Simulation summary

When Bi3Sb3S4Te5 in P1 is calculated with PET-OMAD-S+D3(BJ) (machine-learned potential) (remark: without LO-TO splitting), the ω_max(Γ) is 231 cm-1. When hexagonal Ti4Al3 in #176 is calculated with EAM (force field) (remark: without LO-TO splitting), the ω_max(Γ) is 281 cm-1. When hexagonal Y2Pd6Sb3 in #189 is calculated with DFT-PBEsol (remark: without LO-TO splitting), the ω_max(Γ) is 235 cm-1. When monoclinic La2ZnGa2 in #12 is calculated with DFT-PBEsol (remark: without LO-TO splitting), the ω_max(Γ) is 193 cm-1. We ran PET-OMat-S (machine-learned potential) on tetragonal Ba3SrCa2 in #123 (remark: without LO-TO splitting) and found that its ω_max(Γ) is 124 cm-1. When monoclinic Pd4Au3In2 in #12 is calculated with SevenNet-l3i5 (machine-learned potential) (remark: without LO-TO splitting), the ω_max(Γ) is 158 cm-1. We ran PET-OMat-S (machine-learned potential) on Hf8Si in I4/mmm (remark: without LO-TO splitting) and found that its ω_max(Γ) is 220 cm-1. When TiVMoPt in F-43m is calculated with DFT-PBEsol (remark: without LO-TO splitting), the ω_max(Γ) is 250 cm-1. We ran MACE-MPA-0 (machine-learned potential) on orthorhombic Sc2ZnN in #63 (remark: without LO-TO splitting) and found that its ω_max(Γ) is 385 cm-1. When ZnTiO3 in Cmc21 is calculated with DFT-PBEsol (remark: without LO-TO splitting), the ω_max(Γ) is 760 cm-1. When trigonal PtCuAl in #164 is calculated with EAM (force field) (remark: without LO-TO splitting), the ω_max(Γ) is 282 cm-1. When orthorhombic Ti6VRh5 in #65 is calculated with DFT-PBEsol (remark: without LO-TO splitting), the ω_max(Γ) is 322 cm-1. We ran PET-OMat-S (machine-learned potential) on tetragonal BaNi2SnSb in #129 (remark: without LO-TO splitting) and found that its ω_max(Γ) is 175 cm-1. We ran PET-MAD-S 1.6 (machine-learned potential) on trigonal In3AlAs2Sb2 in #156 (remark: without LO-TO splitting) and found that its ω_max(Γ) is 356 cm-1. We ran PET-OMAD-S (machine-learned potential) on tetragonal CaHfV2O8 in #119 (remark: without LO-TO splitting) and found that its ω_max(Γ) is 902 cm-1. When tetragonal ZrBi in #129 is calculated with PET-OMAD-S (machine-learned potential) (remark: without LO-TO splitting), the ω_max(Γ) is 187 cm-1. We ran PET-MAD-S 1.6 (machine-learned potential) on orthorhombic Ru5Pt2 in #71 (remark: without LO-TO splitting) and found that its ω_max(Γ) is 208 cm-1. When Cu2Ni3Ge2 in R-3m is calculated with MACE-MPA-0 (machine-learned potential) (remark: without LO-TO splitting), the ω_max(Γ) is 274 cm-1. We ran DFT-PBEsol on Ni7Ge2Si in I4/mmm (remark: without LO-TO splitting) and found that its ω_max(Γ) is 337 cm-1. We ran MACE-MPA-0 (machine-learned potential) on tetragonal Y2CuGa in #123 (remark: without LO-TO splitting) and found that its ω_max(Γ) is 153 cm-1. We ran PET-OMAD-S (machine-learned potential) on tetragonal Hf3ZrRh2 in #123 (remark: without LO-TO splitting) and found that its ω_max(Γ) is 185 cm-1. When orthorhombic TiHf2NbO8 in #65 is calculated with DFT-PBEsol (remark: without LO-TO splitting), the ω_max(Γ) is 774 cm-1. When rhombohedral CoPt2Ni2 in #160 is calculated with DFT-PBEsol (remark: without LO-TO splitting), the ω_max(Γ) is 287 cm-1. We ran SevenNet-l3i5 (machine-learned potential) on trigonal Hf2VN3 in #164 (remark: without LO-TO splitting) and found that its ω_max(Γ) is 530 cm-1.